Q: What does HSE06 give for tetragonal LuOsPO [P4/nmm]?
A: The calculated energy gap is 0.0 eV.

Q: What does r2SCAN give for triclinic K3Sc(IO3)6 [P-1]?
A: The calculated energy gap is 4.1 eV.

Task: estimate the r2SCAN result for orthorhombic CaBi4Ti4O15 [Cmc2_1].
Answer: calculated energy gap 2.9 eV
Experiment gives CaBi4Ti4O15 (Cmc21) a band gap of 3.36 eV.

Task: estimate the r2SCAN+U result for monoclinic Cs3UI2Cl6 [C2/m].
Answer: calculated energy gap 0.9 eV

Task: estimate the GW (G0W0 from HSE06) result for monoclinic HgCdSe2 [Cm].
Answer: calculated energy gap 0.8 eV

Task: estimate the HSE06 result for C17H13ClO2 [P21].
Answer: calculated energy gap 4.2 eV

Q: What does HSE06 give for orthorhombic Cs2InP [Amm2]?
A: The calculated energy gap is 0.7 eV.

Task: estimate the r2SCAN result for Y2ScRh5Si2 [P4/mbm].
Answer: calculated energy gap 0.0 eV

Q: What does r2SCAN+rVV10 give for monoclinic KCaSnCl5 [C2/c]?
A: The calculated energy gap is 3.7 eV.

Task: estimate the HSE06 result for cubic YbCoH3 [Pm-3m].
Answer: calculated energy gap 2.7 eV

Task: estimate the HSE06 result for tetragonal SrLaMgNbO6 [I-4].
Answer: calculated energy gap 5.2 eV

Q: What does HSE06 give for cubic Bi12TiO20 [I23]?
A: The calculated energy gap is 3.5 eV.
Measurements on it find a band gap of 3.1 eV (sillenite, single crystal).

Q: What does r2SCAN give for tetragonal Ti4VIr3 [I4/mmm]?
A: The calculated energy gap is 0.0 eV.

Q: What does HSE06 give for K3IrO3 [P63/mmc]?
A: The calculated energy gap is 2.5 eV.

Task: estimate the HSE06 result for orthorhombic AgZnCo2F8 [Cmmm].
Answer: calculated energy gap 1.2 eV

Task: estimate the r2SCAN result for tetragonal Ca2Ag3Ga4Al [P-4m2].
Answer: calculated energy gap 0.0 eV

Q: What does HSE06 give for monoclinic Rb2NbI6 [C2/m]?
A: The calculated energy gap is 1.3 eV.

Q: What does HSE06 give for tetragonal Cs3GeF7 [P4/mbm]?
A: The calculated energy gap is 6.9 eV.

Task: estimate the r2SCAN result for tetragonal La2Au3GaAl4 [P-4m2].
Answer: calculated energy gap 0.0 eV

Q: What does HSE06 give for monoclinic Tl2CeNdS4 [P2/m] (remark: 4f levels left out)?
A: The calculated energy gap is 2.4 eV.

Q: What does HSE06 give for monoclinic LiNd2RhO6 [P2_1/c] (remark: 4f levels left out)?
A: The calculated energy gap is 1.2 eV.

Task: estimate the r2SCAN result for monoclinic SrB2O2(OH)4 [C2/c].
Answer: calculated energy gap 6.0 eV

Q: What does HSE06 give for monoclinic AgVTe4 [C2/m]?
A: The calculated energy gap is 0.0 eV.

Q: What does r2SCAN give for monoclinic K3SrEu2O6 [C2/m]?
A: The calculated energy gap is 0.0 eV.